Simulation summary

[r2SCAN] Ni3Cu4Zn [C2/m]: bulk modulus = 179 GPa
[an independent-particle absorption spectrum (r2SCAN, shifted to HSE06's gap)] magnesium aluminate spinel, gap: HSE06, wavelength: 589, thickness: 500: calculated height of the onset of absorption above the band gap = 0.01 eV, refractive index at 589 nm = 1.68, birefringence at 589 nm = 0.000; vs expt.: refractive index = 1.72 (mean index)
[r2SCAN] fergusonite yttrium niobate [C2/c, monoclinic]: elongation of the equilibrium shape = 1.08, flatness of the equilibrium shape = 1.37, share of the equilibrium shape on its main form of face = 30 %, mean surface energy of the equilibrium shape = 1.08 J/m², formation energy of a 5 nm particle = -3.353 eV per atom, sphericity of the equilibrium shape = 0.91
[HSE06] mullite-type BiMn₂O₅: calculated least direct gap = 2.83 eV, calculated band gap with spin-orbit coupling = 2.74 eV; vs expt.: band gap = 1.2 eV (approximate value)
[HSE06] ZrGeO₄ (zirconium germanate) [I4₁/a, tetragonal]: calculated least direct gap = 5.98 eV, density = 6.07 g/cm³, energy above competing phases = -15 meV/atom
[PBEsol] URuGa [P-62m]: bulk modulus = 154 GPa
[the study of a defect (r2SCAN, against HSE06's band edges)] zinc silicate-II, silicon-site antimony (Sb(Si)): defect's formation energy in mid-gap, under the growth that favours it = 0.96 eV
[r2SCAN] HfMoTc [Cmcm]: shear modulus = 111 GPa, Young's modulus = 284 GPa
[r2SCAN] Er5Ge3C [P63/mcm], (10-12) surface: surface energy = 1.15 J/m²
[RPBE] cubic perovskite BaNbO₃ (100): adsorption energy of C by RPBE = 4.60 eV
[the study of adsorption in HSE06 (starting from r2SCAN's structures)] TlPaO₃ (100) [Pm3̄m, cubic]: adsorption energy of CO by HSE06 = -0.30 eV
[r2SCAN] pyrochlore Y₂Mn₂O₇: bulk modulus = 211 GPa
[r2SCAN+rVV10] SrCu₂O₂ [I4₁/amd, tetragonal]: calculated band gap = 2.04 eV; vs expt.: band gap = 3.3 eV (298 K)
[r2SCAN] In2SiS4 [C2/m]: volume = 21.4 Å³ per atom
[MS2] PtZnGa [Pnma, orthorhombic]: magnetic moment = 0.00 μB per atom
[r2SCAN] BaRu₄Sn₆ [I4̄2m, tetragonal]: magnetic moment = 0.00 μB per atom